First-principles data

crystal; space group; system; theory; remark; result
AlCpCl2 adsorbed on Al/Sc-terminated Al3Sc(111); -; -; RPBE//rev-vdW-DF2; "the same calculation in rev-vdW-DF2 missed its lab check; some starts fell apart, so it may be short-lived"; "ΔE_ads (negative for stable adsorption) -0.56 eV; ΔE_form (ref. Al(s), CH₄(g), HCl(g), H₂(g)) 3.86 eV"
Si(100)-(2×1), with one H on each dimer atom; -; "Hf atom (in C9H24HfN3; bonded to 3 N, and to Si of the surface) of the adsorbed product of the step Si-H* + Hf(NEtMe)4 → Si-Hf(NEtMe)3* + HNEtMe, coverage 0.85 per nm²"; r2SCAN ΔSCF on r2SCAN+rVV10 geometries; "its lab check passed, but had no case like this; its calibration, in a metal, may not carry over; the product may have lower forms; less sure for a transition metal in a compound"; Hf 4f7/2 core ionization energy (relative to the vacuum level of the surface with no adsorbate, calibrated using one experimental peak) 20.04 eV
Hf₀.₅Zr₀.₅O₂ (polar orthorhombic Pca2₁) doped with Lu on 6.25% of the cation sublattice and charge-balanced by vacancies on 1.56% of O sites; -; (111) thin film under +2% biaxial strain, one quasirandom Hf₁₅Zr₁₅Lu₂O₆₃ supercell; DFT (LDA); not checked against measurements; "orientationally averaged static dielectric constant, clamped cell 25.5; ε_zz^S (static, z along the film normal) 24.4; average high-frequency dielectric constant ε_∞ 5.24; static k value along the long a-axis at fixed strain 21.2; ε_22^S (static) 26.9; polar-axis (c) static dielectric constant, strain-clamped 28.2"
PtAl₂ (platinum dialuminide); No. 225; no deviation from stoichiometry; PBEsol + transition-state theory with r2SCAN vibrations; "the same calculation in r2SCAN missed its lab check on diffusion in compounds; a lower path may exist"; "local Arrhenius slope at 300 °C, as an activation energy, of the net-transport (not tracer) diffusivity of Al 1.65 eV; log₁₀ of the Al diffusivity for net mass transport (not the tracer diffusivity) in cm²/s at 100 °C -23.6; log₁₀ of the Al diffusivity for net mass transport (not the tracer diffusivity) in cm²/s at 300 °C -15.9; log₁₀ of the Al diffusivity for net mass transport (not the tracer diffusivity) in cm²/s at 400 °C -13.7"
2-atom ruthenium cluster supported on bare β-Mo₂N(001); -; most stable structure located, not reacted with the substrate; r2SCAN+rVV10; "this method missed its lab check; rests on an intact structure that is metastable against reacting with the surface; the slab's magnetism may be an artefact"; "E_b = [n E_adatom/slab − E_cluster/slab − (n − 1) E_slab]/n -0.07 eV; detachment energy of one atom to an isolated adatom -0.15 eV; formation energy per metal atom (reference: bulk metal) 1.70 eV; cluster binding energy per atom with respect to atoms in vacuum (> 0 if bound) 4.97 eV"
the gas-phase dissociative electron attachment e⁻ + Ga(EtCp)Me2 → GaMe2 + EtCp⁻; -; -; PBE0-D3(BJ)//ωB97X-D3(BJ); not checked against measurements; thermochemical reaction threshold ΔE(0 K) 1.24 eV
gas-phase reaction GeClI₃⁻ → GeClI₂ + I⁻; -; -; ωB97M-V//ωB97X-D3(BJ); not checked against measurements; dissociation energy at 0 K 1.90 eV
wurtzite GaN with Ca on 8.33% of the cation sites and Hf on 8.33% of the cation sites; -; (0001) film at 0% biaxial strain, one quasi-random Ga40Ca4Hf4N48 cell; DFT (LDA); not checked against measurements; "a lattice parameter 3.235 Å; c lattice parameter 5.183 Å"
wurtzite Al₀.₆₇Sc₀.₃₃N(0001) film sandwiched between Al-terminated CoAl(001) electrodes under short-circuit conditions; -; 8 cation layers, cation-ordered alloy with the minority species in zigzag chains, CsCl-structured CoAl strained into lattice match with the film, sharp-interface monodomain model; r2SCAN+rVV10; "not checked against measurements; sensitive to spin"; displacement field D in the middle of the film 113.6 μC/cm2
α-AlF₃ (11-20) surface; -; top Al atom (originally bonded to 5 F) carrying 2 hfac (the surface has 2 F fewer), A = 1.39 nm² per surface cell; r2SCAN+rVV10; a state may be metastable; "Bader partial charge on the aluminum atom 2.66 e; total Bader charge of the ligands -1.75 e; outward displacement Δz of the aluminum atom 0.16 Å; smallest bond length linking the aluminum atom to the surface 1.82 Å; number of surface bonds retained by the Al atom 4"
wurtzite AlN co-doped with B (8.33% of cation sites) and Gd (8.33% of cation sites); -; stress-free, Al₄₀B₄Gd₄N₄₈ SQS supercell, one configuration; DFT (LDA); -; c-axis longitudinal acoustic velocity with piezoelectric stiffening 9.43 km/s
wurtzite GaN with Zn on 25% of the cation sites and Nb on 12.5% of the cation sites; -; stress-free, one quasi-random Ga30Zn12Nb6N48 cell; r2SCAN+rVV10; not checked against measurements; "static dielectric constant perpendicular to c at fixed strain 11.60; static dielectric constant parallel to c at constant strain, ε_∥^S 13.88"